When the (010) surface of LaNiO3 (space group C2/c) (5.4 Å film) is calculated with HSE06 (remark: doubtful: it includes the strain energy of another functional's geometry), the surface energy is 0.88 J/m^2.
We ran rVV10 on a 2D slab of Cl2 Mn1 O2 Sn2 (space group C2/m) (2 monolayers) (remark: not the ground state) and found that its maximum site-projected spin moment is 4.147 μ_B.